Compound & Symmetry & System & Functional & Remark & Energy of substitution [eV] \\
\hline
Al$_3$Ru$_5$Ta$_2$ & P$\bar{1}$, triclinic & mercury substituting for aluminum (site 1 of 2), 1/9 substitution & mBEEF & doubtful: it includes the strain energy of another functional's geometry & 3.77 \\